Simulation summary

layered hexagonal (held flat) ZnO with Mg on 16.7% of the cation sites, clamped to the wurtzite phase's (0001) plane at -3% biaxial strain, one quasi-random Zn40Mg8O48 cell; r2SCAN meta-GGA (remark: not checked against measurements); lattice constant a: 3.144 Å; lattice constant c: 5.497 Å